Calculated properties

With PET-OMat-S (machine-learned potential), we obtain for V2WTi (Fm-3m) a formation energy of 0.0 eV per atom.

With PET-OMat-S (machine-learned potential), we obtain for GaIn6P7 (R3m) (biaxially strained by -1.6% in the (0001) plane) a volume of 25 Å³ per atom.

Calculations on ClF2Rb (R-3m) with PET-MAD-S 1.6 (machine-learned potential) yield a volume of 19 Å³ per atom.

With DFT-PBEsol, we obtain for CoMnNiPt (Pmmm) a formation energy of -0.1 eV per atom.

Calculations on Ga6PN5 (P31m) (+1% biaxial strain in the (0001) plane) with MACE-MPA-0 (machine-learned potential) yield an energy relative to the unstrained cell of 2.026 meV/atom and a mean in-plane stress, positive in tension of 2.424 GPa.

With DFT-PBE, we obtain for NbS2Se2Sn (P3m1) a density of states within about 0.2 eV of the Fermi level of 0.406 states/eV per atom.

With DFT-r2SCAN, we obtain for N5Nb3Ta2 (Immm) a volume of 11 Å³ per atom.

With DFT-PBEsol, we obtain for Al2AsSb (R3m) a bulk modulus of 61 GPa.

With DFT-PBE, we obtain for Cu2MgO4 (I41/a) a calculated smallest direct gap of 0.730 eV.

Calculations on O2TeV2 (I41md) (under an applied pressure of 15 GPa) with DFT-PBEsol yield a change in volume of -20.26 %.

Calculations on C6NbTa3Ti2 (C2) with MACE-MPA-0 (machine-learned potential) yield a formation energy of -0.8 eV per atom.

With PW91, we obtain for CaHf2O6Sr (P4/mmm) (remark: doubtful) a hole mass (harmonic mean over directions) of 1.225 m_e.

With PBE+D3(BJ), we obtain for BrNNb (P3m1) a formation energy of -0.7 eV per atom.

Calculations on monoclinic InSe with DFT (LDA) yield a calculated band gap of 0.5 eV. In experiments on InSe (layered), the band gap is 1.29 eV (indirect).

Calculations on C2TiZr (P4/mmm) with PET-MAD-S 1.6 (machine-learned potential) yield a formation energy of -0.9 eV per atom.

With DFT-PBEsol, we obtain for HfSi8Ti7 (Pmmm) a formation energy of -0.6 eV per atom.